DFT results

tetragonal Au5CuBi (P4/mmm, #123) was studied in r2SCAN meta-GGA, where its lattice parameter a equals 3.968 Å and its unit-cell parameter c equals 8.699 Å.
Within DFT (PBEsol), a neutral arsenic-on-antimony antisite defect (site 2 of 5) in tetragonal In6AsSb5 (P4mm, #99) (24-atom simulation cell) is found to have an average nearest-neighbor outward relaxation at the defect site of -0.062 Å and a maximum host-atom displacement Δr_max of 0.233 Å.
a (10-10)-oriented trigonal Y3Pd2Zn surface (P-3m1, #164) (film thickness 8.5 Å) was studied in HSE06 hybrid DFT, where its calculated bandgap equals 0.00 eV.
a (10-11)-oriented rhombohedral KRuO3 surface (R-3m, #166) (film thickness 17.9 Å) was studied in HSE06 hybrid DFT (remark: doubtful), where its calculated minimum direct band gap equals 0.268 eV.
Within HSE06 hybrid DFT, monoclinic Pb3Hg3SeTe4S (Cm, #8) (remark: doubtful: it includes the strain energy of another functional's geometry) is found to have a mixing energy relative to Pb3Hg3SeTe5 and Pb3Hg3SeS5 in the Cm structure of 21.53 meV/atom.
Within EV93, a neutral interstitial oxygen atom in cubic Fr3IrF6 (Fm-3m, #225) (30-atom simulation cell) is found to have a total spin magnetic moment of the cell of 2 μB.
MgHfPt2SbAs (Fdd2) was studied in PET-OMAD-S (machine-learned potential), where its GH equals 40.69 GPa, its Hill-averaged Young's modulus equals 109.3 GPa, its maximum zone-centre vibrational frequency of the computational cell equals 264.2 cm⁻¹, its mixing energy relative to MgHfPt2Sb2 and MgHfPt2As2 in the I-42d structure equals 11.70 meV/atom, its Poisson's ratio (Hill) equals 0.344 and its longitudinal wave speed cL in a polycrystal equals 3.954 km s⁻¹.
Within BLYP+U, zinc on the thallium site (site 2 of 2) in monoclinic LaScTl2Se4 (P2/m, #10) (1 of 8 replaced) is found to have a calculated widest band gap in the vicinity of the Fermi level of 0.685 eV and a calculated E_LUMO − E_HOMO of 0.089 eV.
Within rev-vdW-DF2, a (110)-oriented tetragonal Cu8In surface (I4/mmm, #139) (film thickness 11.0 Å) is found to have a work function Φ of 4.69 eV.
The (11-20) surface of Ti2Au2C (R-3m) (10.6 Å film) was studied in DFT (PBEsol), where its surface energy σ equals 2.05 J m-2.
rhombohedral SrPuO4 (R-3m, #166) was studied in r2SCAN meta-GGA (remark: doubtful), where its DOS near EF (about ±0.4 eV) equals 0.273 states/eV per atom and its spin polarization near the Fermi level equals 99.98 %.
The (110) surface of GaGe2Bi (I-42d) (4.2 Å film) was studied in r2SCAN meta-GGA, where its DOS near EF (about ±0.2 eV) equals 0.261 states/eV per atom.
A neutral strontium self-interstitial in tetragonal SrLaSi4 (I-4m2, #119) (30-atom simulation cell) was studied in DFT (PBEsol), where its DOS near EF (about ±0.4 eV) equals 0.415 states/eV per atom.
Within r2SCAN meta-GGA, Ga substituting for Si in LaAu6Si2 (P4/mmm) (1 in 8) is found to have a lattice parameter a of 4.406 Å, a unit-cell parameter c of 8.704 Å, a mean distance between the dopant and its 5 nearest neighbours of 2.552 Å and a relative change in mean atomic volume of 0.548 %.
Within HSE06+D3(BJ), orthorhombic ZrSe5 (Cmcm, #63) is found to have a ΔHf of -0.78 eV/atom.
Ca2BiS (R-3m) was studied in DFT-LDA, where its DOS near EF (about ±0.2 eV) equals 0.332 states/eV per atom and its ⟨vF⟩ equals 6.075 10⁵ m/s.
Within r2SCAN meta-GGA, a neutral interstitial carbon atom in filled skutterudite LaPt4Ge12 (34-atom cell, μi = μi(pure element)) is found to have an energy of formation of 2.40 eV.
Within r2SCAN meta-GGA, orthorhombic LiFeN (Pmn2_1, #31) is found to have a DOS near EF (about ±0.2 eV) of 0.294 states/eV per atom.
Mg2Hg4S2Te3Se (Cm) was studied in MACE-MPA-0 (machine-learned potential), where its bulk modulus B0 equals 37 GPa.
A neutral scandium-on-hafnium antisite defect in tetragonal Sc2HfRu3 (P4/mmm, #123) (24-atom simulation cell) was studied in r2SCAN meta-GGA, where its DOS near EF (about ±0.4 eV) equals 0.715 states/eV per atom.
orthorhombic Sc2IrInO8 (Cmmm, #65) was studied in HSEsol, where its DOS near EF (about ±0.4 eV) equals 0.086 states/eV per atom.
Within TM, a (001)-oriented tetragonal TiPtAu surface (P4/nmm, #129) (film thickness 8.5 Å) is found to have a DOS near EF (about ±0.2 eV) of 0.955 states/eV per atom.
Within HSE06 hybrid DFT, a neutral vanadium monovacancy in tetragonal Ti2VO6 (P4_2/mnm, #136) (36-atom simulation cell) is found to have a calculated widest band gap in the vicinity of the Fermi level of 1.934 eV, a calculated E_LUMO − E_HOMO of 0.000 eV and a largest local magnetic moment (spin contribution) of 0.112 μB.
Within r2SCAN meta-GGA, a neutral Mn vacancy (site 1 of 2) in SrMnBi2 (C2) (32-atom cell) (remark: doubtful: the moment doesn't fit the electron count, so bands are partly filled on this k-mesh) is found to have a total spin magnetic moment of the cell of 3.529 μB and a largest local magnetic moment (spin contribution) of 4.067 μB.